DFT results

According to r²SCAN+rVV10, KIn4 in I4/mmm, No. 139 has a magnetic moment of 0.00 μ_B/atom.
At the rev-vdW-DF2 level, ullmannite-type PdSbTe shows a ΔHf of -0.36 eV/atom.